First-principles data

Task: estimate the DFT (PBEsol) result for Mn3NiN [Pm-3m].
Answer: spin polarisation near the Fermi level 4.17 % and largest spin moment on one atom 1.827 μB

Task: estimate the DFT (PBEsol) result for a sheet of Fe<sub>2</sub>SbCl (remark: doubtful).
Answer: spin polarisation near the Fermi level 34.19 %

Q: What does DFT (PBEsol) give for tetragonal CsGaRe<sub>2</sub>O<sub>6</sub> [P4/mmm] (remark: doubtful: the run may have ended in a false, metastable or unconverged electronic or spin state)?
A: The spin polarisation near the Fermi level is -8.63 % and the largest spin moment on one atom is 0.030 μB.

Task: estimate the DFT (r2SCAN) result for CrCuTe2 [P4/mmm].
Answer: spin polarisation near the Fermi level 35.76 % and largest spin moment on one atom 3.586 μB

Q: What does PBE+D3(BJ) give for WV2ReS8 [P-6m2] (on the lattice of WMo2ReS8)?
A: The spin polarisation near the Fermi level is -5.70 %.

Task: estimate the DFT (PBEsol) result for Sr2ScReO6 [Fm-3m] (+2.25% biaxial strain in the (001) plane, other dimensions held) (remark: doubtful).
Answer: spin polarisation near the Fermi level 27.40 % and largest spin moment on one atom 0.550 μB

Q: What does LAK give for tetragonal KCuCrN<sub>2</sub> [P-4m2] (at the lattice parameters of KCuWN<sub>2</sub>)?
A: The spin polarisation near the Fermi level is 100 % and the largest spin moment on one atom is 2.845 μB.

Q: What does DFT (PBE) give for Li3Ni3AgO8 [R-3m] (+3% biaxial strain in the (0001) plane)?
A: The spin polarisation near the Fermi level is 50.01 % and the largest spin moment on one atom is 0.614 μB.